| formula | space group | system | theory | remark | result |
|---|---|---|---|---|---|
| YAl$_{3}$N$_{4}$ | Cm, #8 | $\mathrm{Ce_{Al}}$ defect, ordered compound, not a random alloy, Wyckoff site 2a, 4 × N at d$_{avg}$ = 1.96 Å | r2SCAN with HSE06 band edges | such peaks were too low in GaN; not checked against measurements | emission peak energy for radiative hole capture in charge state 0 1.42 eV |
| Al$_{2}$SbAs | P-4m2, #115 | $\mathrm{Ru_{Al}}$ defect, ordered alloy | r2SCAN+rVV10 with HSE06 band edges | such peaks were too low in GaN | peak emission energy E$_{em}$ for electron capture at charge +1 (if radiative) 0.62 eV |
| InAl3As4 | P-43m | Re on In's site, an ordered alloy | r2SCAN with HSE06 band edges | such peaks were too low in GaN | peak emission energy E$_{em}$ for electron capture at charge +1 (if radiative) 1.27 eV |
| GaAl3P4 | P-43m | Re on Ga's site, an ordered alloy | r2SCAN with HSE06 band edges | such peaks were too low in GaN | peak emission energy E$_{em}$ for electron capture at charge +1 (if radiative) 1.25 eV |
| ZnTe | - | $\mathrm{Rh_{Zn}}$ defect | r2SCAN+rVV10 with HSE06 band edges | such peaks were too low in GaN | emission peak energy for radiative hole capture in charge state -1 0.97 eV |
| Zn$_{4}$SeS$_{3}$ | P-43m, #215 | $\mathrm{Ge_{Zn}}$ defect, ordered alloy | r2SCAN with HSE06 band edges | a charge may not be stable; such peaks were too low in GaN | peak emission energy E$_{em}$ for electron capture at charge +1 (if radiative) 1.06 eV |
| luzonite Ga$_{3}$AlAs$_{4}$ | P-43m, #215 | $\mathrm{Ti_{i}}$ defect, ordered alloy | r2SCAN with HSE06 band edges | a lower state may be missing; such peaks were too low in GaN | peak emission energy E$_{em}$ for electron capture at charge +2 (if radiative) 1.07 eV |